Calculated properties

[transition-state theory on optB88-vdW//r2SCAN+rVV10] clean W(110), MoCl5 adsorbed on a full inhibitor layer of acetic acid (bound by AcOH → C2H3O2* + ½ H2; 7.4 per nm²), less one molecule per cell,, slab cell with a surface area of 1.48 nm² (remark: not checked against measurements; each molecule is taken to wait as the bound ion; the adsorbed precursor is ionized, so this holds only at about one per cell; with estimated vibrations): Arrhenius E_a for molecular desorption at 400 °C = 1.73 eV, log10 of the rate constant for non-dissociative desorption in s⁻¹ at 250 °C = 0.1, log10 of the rate constant for non-dissociative desorption in s⁻¹ at 400 °C = 3.9, log10 of the rate constant for non-dissociative desorption in s⁻¹ at 550 °C = 6.2
[transition-state theory on r2SCAN+rVV10] methyl-terminated amorphous SiO2 with residual OH (2.8 Si-CH3 and 1.4 OH per nm²), a model of SiOCH, bis(cyclopentadienyl)dihydridomolybdenum adsorbed, slab cell with a surface area of 1.45 nm² (remark: not checked against measurements; one patch of a glass that a learned potential made; the slab may have a lower form): Arrhenius E_a for molecular desorption at 250 °C = 0.76 eV, log10 of the pre-exponential for desorption of the adsorbed molecule without reaction, in s⁻¹, at 250 °C = 17.2, log10 of the rate constant for non-dissociative desorption in s⁻¹ at 150 °C = 8.1, log10 of the rate constant for non-dissociative desorption in s⁻¹ at 250 °C = 9.9, log10 of the rate constant for non-dissociative desorption in s⁻¹ at 350 °C = 11.0, log10 of the rate constant for non-dissociative desorption in s⁻¹ at 450 °C = 11.8
[transition-state theory on rev-vdW-DF2//r2SCAN+rVV10] bare Ru(0001), tricarbonyl(1,3-cyclohexadiene)ruthenium adsorbed on a full inhibitor layer of trimethoxy(propyl)silane (bound by Si(nPr)(OMe)3 → SiC6H15O3* + ½ H2; 1.9 per nm²), less one molecule per cell,, 1.57 nm² cell (remark: not checked against measurements; with estimated vibrations): Arrhenius E_a for molecular desorption at 250 °C = 0.81 eV, log10 of the rate constant for non-dissociative desorption in s⁻¹ at 150 °C = 8.4, log10 of the rate constant for non-dissociative desorption in s⁻¹ at 250 °C = 10.2, log10 of the rate constant for non-dissociative desorption in s⁻¹ at 350 °C = 11.5
[transition-state theory on HSE06-D3(BJ)//r2SCAN+rVV10] non-crystalline Al2O3 with 7.2 surface OH groups per square nanometer, MoO2Cl2 adsorbed on a full inhibitor layer of methanesulfonic acid (bound by MeSO3H + OH* → CH3SO3* + H2O; 3.6 per nm²), slab cell with a surface area of 1.11 nm² (remark: not checked against measurements; one patch of a glass that a learned potential made; the slab has a lower form; with estimated vibrations): Arrhenius E_a for molecular desorption at 400 °C = 0.89 eV, log10 of the rate constant for non-dissociative desorption in s⁻¹ at 250 °C = 8.7, log10 of the rate constant for non-dissociative desorption in s⁻¹ at 400 °C = 10.6, log10 of the rate constant for non-dissociative desorption in s⁻¹ at 550 °C = 11.8